Simulation summary

[r2SCAN+rVV10 with HSE06 band edges] Te(101̄0)/PtGeSe(010): valence offset (film less substrate) = 0.371 eV, conduction offset (film less substrate) = -0.115 eV
[r2SCAN+rVV10 with HSE06 band edges] CaF₂(111)/Ca₂AsI(0001): valence offset (film less substrate) = -4.58 eV, conduction offset (film less substrate) = 2.80 eV